First-principles data

Within r²SCAN, the (101) surface of Ti2Rh [I4/mmm] (ending in Ti over Rh) is found to have a work function of 3.31 eV.
Within r²SCAN, the (110) surface of Mo3Co2N [P4132] (ending in half a plane of Mo2N2 over Mo) is found to have a work function of 4.16 eV.